Formula; Space group; Method; Result
Cr2 K2 O7; C2/c; r2SCAN; "quadrupole coupling size (Cr) 12.0 MHz; highest NQR line (Cr) 6.07 MHz"
Ru3Rh2Pt; C2/m; r2SCAN; "absorption of a small sphere in water (400 to 700 nm) 6.3 μm²/μm³; absorption of a small sphere in water (700 to 1350 nm) 1.5 μm²/μm³"
In1 Zn1 Zr6; P4/mmm; r2SCAN; "plasma frequency 3.51 eV; rms Fermi velocity 3.32 ×10⁵ m/s; resistivity times mean free path 14.1 ×10⁻¹⁶ Ω m²; lowest plasma frequency 3.50 eV; highest plasma frequency 3.52 eV; resistivity times mean free path along best axis 13.9 ×10⁻¹⁶ Ω m²"
Cu2(SeH)Se; C2/m; r2SCAN+rVV10; "interband ε2 (0.5 eV) 30; interband ε2 (0.75 eV) 23; interband ε2 (1 eV) 12; interband ε2 (1.25 eV) 7.0; interband ε2 (1.5 eV) 3.8; interband ε2 (2 eV) 1.6"
Bi1 O3 Y1; R-3; r2SCAN; electron effective mass 0.74 m_e
Cu3 Mn1 S4; P-43m; HSE06; calculated least direct gap 0.82 eV
Ga1 Pt1 V1; P21/m; r2SCAN; "quadrupole coupling size (Ga) 22.0 MHz; highest NQR line (Ga) 11.0 MHz"
Ca1 Ni1 P2 V1; I-4m2; r2SCAN; "site moments (V) 1.13 μB; site moments (Ni) -0.16 μB; site moments (P) -0.07 μB"
K2AgCeCl8; P-1; HSE06; calculated band gap 1.65 eV
Cs2 Np1 O6 Sr1; Fm-3m; r2SCAN; "mean Bader basin volume (Cs) 30.9 Å³; mean Bader basin volume (Sr) 17.2 Å³; mean Bader basin volume (Np) 12.8 Å³; mean Bader basin volume (O) 15.5 Å³"
CaMg30ZnO32; P4/mmm; r2SCAN; "field gradient Vzz (Ca) 0.46 ×10²¹ V/m²; field gradient's asymmetry (Ca) 0.00; quadrupole coupling size (Ca) 0.457 MHz; highest NQR line (Ca) 0.098 MHz; field gradient Vzz (Zn) -5.83 ×10²¹ V/m²; field gradient's asymmetry (Zn) 0.00"
Ge1 Ir2 Mg2; C2/c; r2SCAN; "interband ε2 (0.5 eV) 45; interband ε2 (0.75 eV) 41; interband ε2 (1 eV) 37; interband ε2 (1.25 eV) 27; interband ε2 (1.5 eV) 20; interband ε2 (2 eV) 15"
LaNi3Al2; P6/mmm; r2SCAN; "electrons per atom (filled shells, Al 3p) 2.3; band centre from the Fermi level (filled shells, Al 3p) -3.41 eV"
brannerite-type CdV2O6; C2/m; r2SCAN; elastic constant (C46) 11.0 GPa
C36H34N2NiO6; P-1; r2SCAN+rVV10; "nearest neighbours (H–C) 1.08 Å; nearest neighbours (C–O) 1.25 Å; nearest neighbours (N–C) 1.33 Å; nearest neighbours (C–C) 1.36 Å; nearest neighbours (Ni–O) 2.03 Å"
Au8 Ge1 Mg2; Immm; r2SCAN; "reflectance (450 nm) 65 %; reflectance (550 nm) 71 %; reflectance (633 nm) 74 %; reflectance (650 nm) 74 %"